Calculated properties

crystal	symmetry	case	method	remark	surface energy [J/m2]
Be3Te4Zn	Pmn2_1	(210) face	r²SCAN	-	0.3
Li2MgSnSe4	I-4	(213) surface	r2SCAN+rVV10	-	0.6
AlLiS3Zn	P2_1	(101) face	r²SCAN	-	0.4
HfO6Zr2	P4_2/nmc	(203) face	r²SCAN	-	1.4
H2O7Ti3	Cm	(110) face	r²SCAN	-	0.6
S7TeW4	R3m	(10-17) face	r2SCAN+D4	may be polar	0.8
AlCaLiN2	P2_1/c	(101) face	r²SCAN	-	1.3
Ba2InO5Tl	Ima2	(211) face	r²SCAN	-	1.0
HfLuN2	I4_1/amd	(001) face	r²SCAN	-	1.6
Al5AsP4	Cmc2_1	(510) face	r2SCAN+rVV10	-	1.0
BNbW2	Cmcm	(101) face	PBEsol	-	3.5
CsGe2Ir4LaSi2	P4/mmm	(001) face	r²SCAN	-	0.3
VW	Fd-3m	(331) face	r²SCAN	-	3.3
Cl4I2K2PbSn	P2_1/c	(014) face	r2SCAN+rVV10	-	0.2
Al3O8Zn3	R-3m	(01-15) face	r²SCAN	-	1.5
BaS4W	Pnma	(210) face	r2SCAN+rVV10	perhaps lowered by a distortion	0.3
GePt3	Imma	(011) face	r²SCAN	-	1.6
Fe4MnSi3	Im-3m	(211) face	r²SCAN	-	2.3
CN2Ta6	P-31m	(20-21) face	PBEsol	-	3.2
Zr2Co3Ga	P63/mmc	(10-11) surface, no spin	PBEsol	-	2.3
OV3	C2/m	(40-1) face	r²SCAN	-	2.0
ReSi4V	Cmmm	(131) face	r²SCAN	-	2.3
As4GeHg2Sn	I-4	(121) face	r2SCAN+rVV10	-	0.6
Sc8Co2Ru	C2/m	(51-1) surface, no spin	r2SCAN+rVV10	-	1.6
AlMoO12P3	R-3	(11-20) face	r²SCAN	-	0.5
Cd2MgO3	Cmc2_1	(100) face	r²SCAN	-	1.0
CaNd2Os3Si9	I4mm	(100) surface	r²SCAN	-	1.4
Au3Cu6Pt3Y	Imm2	(110) face	r²SCAN	-	1.4
Nd2O7Zr2	Fd-3m	(110) face	r²SCAN	-	1.4
ReW3Zr2	Pmma	(100) face	r²SCAN	-	3.2
BaNd4Os5Si15	I4	(120) face	r²SCAN	-	1.4
Ni7Si	P4/mmm	(112) surface	r²SCAN	-	2.3